Calculated properties

crystal, space group, method, result
In2Ga, I4/mcm, r2SCAN meta-GGA, interband contribution to ε2 at 3 eV 6.0; interband contribution to ε2 at 5 eV 1.1
monoclinic Y2Ti2SiO9, "C2/m, no. 12", r2SCAN meta-GGA, m*_DOS (electrons) 5.0 m0; effective density of states in the conduction band at room temperature 2.8e+20 per cm³; energy offset of the second conduction band from the first 0.41 eV; effective mass (holes) 6.3 m0; density of states effective mass of holes 13 m0; hole effective density of states (Nv) at room temperature 1.1e+21 per cm³
cubic Ra2ZnIrO6, "Fm-3m, no. 225", r2SCAN meta-GGA, average partial charge on radium by Bader partitioning 1.65 e; average partial charge on zinc by Bader partitioning 1.42 e; average partial charge on iridium by Bader partitioning 2.17 e; average partial charge on oxygen by Bader partitioning -1.15 e
triclinic PdTcO5, "P1, no. 1", r²SCAN+rVV10, electron effective mass m* 1.80 m0
tetragonal KCdIn6, "P4/mmm, no. 123", r2SCAN meta-GGA, interband contribution to ε2 at 0.5 eV 106; interband contribution to ε2 at 0.75 eV 73; interband contribution to ε2 at 1 eV 45; interband contribution to ε2 at 1.25 eV 30; interband contribution to ε2 at 1.5 eV 27; interband contribution to ε2 at 2 eV 18
trigonal CsNaWBr6, "P-31c, no. 163", r²SCAN+U+rVV10, energy above the ground-state hull 77 meV atom⁻¹; ρ 3.93 g cm⁻³
hexagonal Sc2AlN, "P63/mmc, no. 194", r2SCAN meta-GGA, CIELAB lightness L* 72; a* value -4; color parameter b* -3; chroma in the CIE L*a*b* colour space 5
monoclinic CsAsO3, "P21/c, no. 14", r2SCAN meta-GGA, heat of formation -1.67 eV/atom
triclinic C14H12Cl2N2O, "P-1, no. 2", HSE06 hybrid DFT, theoretical Eg 3.14 eV
orthorhombic Sc2CoSn2, "Ibam, no. 72", r2SCAN meta-GGA, magnetic moment 0.00 Bohr magnetons per atom
trigonal SrCrTeO6, "P-31c, no. 163", r2SCAN meta-GGA, Pugh ratio (K/G) 2.23; longitudinal sound velocity 5.84 km s⁻¹; sound velocity vT (shear mode) 3.09 km s⁻¹; vm 3.46 km s⁻¹; Debye temperature TD 431 K; minimum lattice thermal conductivity 1.2 W/(m K)
Sr2NiRhIn4, Amm2, r2SCAN meta-GGA, real part of the relative permittivity at 633 nm -2.7; imaginary dielectric function ε2(633 nm) 13